[DFT-PBEsol] Si4Ge3C (P-43m): crystallographic density Dx = 3.965 g/cm3, average distance from each atom to its closest neighbor = 2.143 Å, a-axis lattice constant = 5.233 Å, mean Ge–neighbor distance (4 nearest neighbors) = 2.364 Å, mean C–neighbor distance (4 nearest neighbors) = 2.010 Å
[MACE-MPA-0 (machine-learned potential)] Ta12GaGe3 (Fm-3): Voigt–Reuss–Hill shear modulus = 80.45 GPa, Hill-averaged Young's modulus = 209.6 GPa, highest zone-center phonon frequency of the computed cell = 117.9 cm-1, enthalpy of mixing ΔH_mix from the Pm-3n end members Ta3Ge and Ta3Ga = -2.582 meV per atom, Poisson's ratio νH in the Hill approximation = 0.303, longitudinal wave speed cL in a polycrystal = 4.304 km s⁻¹
[DFT-PBEsol] CoNiSbI(11-20) (P3m1), 3.9 Å slab: average distance from each atom to its closest neighbor = 2.482 Å, distance between the top and bottom atomic planes of the slab = 2.753 Å, minimum interatomic distance = 2.460 Å
[DFT (LDA)] Fe4O3F5 (Amm2), V(O)^{0} (site 3 of 3), pure-element reservoirs, 24-atom supercell (remark: doubtful: it includes the strain energy of another functional's geometry): E_f = 3.94 eV
[DFT (LDA)] TaMnGe4 (tantalum manganese germanide) (C2/m): computed band-gap energy = 0.00 eV
[DFT-PBEsol] Sr6GaN5 (strontium gallium nitride) (P63/mcm), Ba(Sr), 1/12 substitution: a-axis lattice constant = 6.663 Å, unit-cell parameter c = 12.97 Å, change in average atomic volume = 1.414 %
[optB88-vdW] Sr2HfRuO6 (strontium hafnium ruthenium oxide) (I4/m): electronic density of states near the Fermi level (within about 0.4 eV) = 0.309 states/eV per atom, spin polarization around the Fermi energy = -66.82 %, maximum spin magnetic moment on a single atom = 1.398 μ_B
[MACE-MPA-0+D3(BJ) (machine-learned potential)] Ga3Al2As5 (gallium aluminum arsenide) (Cm), Ge(Ga) (site 1 of 3), 1/9 substitution: substitution energy E_sub = 0.96 eV
[WC] iron (Im-3m): net spin moment = 2.01 Bohr magnetons per atom; vs experiment: saturation moment per atom = 2.2 μB (bcc, 0 K)
[DFT-PBE] lanthanum trihydride(110) (Fm-3m), 9.8 Å slab: electron affinity = 1.72 eV
[PET-OMat-S (machine-learned potential)] LiNiGa2 intermetallic (Fm-3m), Cu(Ni), 1/8 substitution: substitution energy E_sub = 0.72 eV
[DFT-r2SCAN] SnSi3Ge4 (P-43m), V(Ge)^{0}, 32-atom supercell: average nearest-neighbor outward relaxation at the defect site = -0.430 Å, largest displacement magnitude among host-lattice atoms = 1.549 Å
[DFT-PBEsol] NaO3Br(001) (P213), 6.7 Å slab: electron affinity = 2.42 eV
[optB88-vdW] W2SSe3 (P3m1), P(S), 1/4 substitution (remark: doubtful: it includes the strain energy of another functional's geometry): substitution energy E_sub = 1.69 eV
[DFT (LDA)] ditantalum silicide (Ibam), at a (100) biaxial strain of -1%: electronic density of states near the Fermi level (within about 0.4 eV) = 0.586 states/eV per atom
[DFT-PBEsol] cesium triiodide(001) (Pnma), 15.1 Å slab: ionization potential (IP) = 5.96 eV